We ran transition-state theory on r²SCAN+rVV10 on the reaction O-Zr(NMe2)3* → O-ZrH(NMe2)2* + MeN=CH2 (β-hydride elimination; following O-H* + Zr(NMe2)4 → O-Zr(NMe2)3* + HNMe2; the grafted Zr is bonded to one O and one OH of the surface) on α-cristobalite SiO2(101) with 4.9 single Si-OH groups per nm² (1.63 nm² supercell) (remark: not checked against measurements; the products lie above the transition state) and found that its common logarithm of the reaction rate constant over the barrier (s⁻¹) at T = 100 °C is -8.5, its common logarithm of the reaction rate constant over the barrier (s⁻¹) at T = 200 °C is -4.1, its common logarithm of the reaction rate constant over the barrier (s⁻¹) at T = 300 °C is -1.2 and its common logarithm of the reaction rate constant over the barrier (s⁻¹) at T = 400 °C is 0.8.

When the reaction CH3* + H* → CH4(g) (recombinative desorption) at the two atoms of the upper terrace's last dimer (Si-CH3 and Ge-H) on otherwise hydrogen-terminated Si(001) 2x1 surface with rebonded SB-type steps (4.73 nm² supercell) is calculated with transition-state theory on r²SCAN+rVV10 (remark: this method missed its lab check on barriers), the common logarithm of the reaction rate constant over the barrier (s⁻¹) at T = 400 °C is -4.9, the common logarithm of the reaction rate constant over the barrier (s⁻¹) at T = 600 °C is -0.6, the common logarithm of the reaction rate constant over the barrier (s⁻¹) at T = 800 °C is 2.0 and the common logarithm of the reaction rate constant over the barrier (s⁻¹) at T = 1000 °C is 3.9.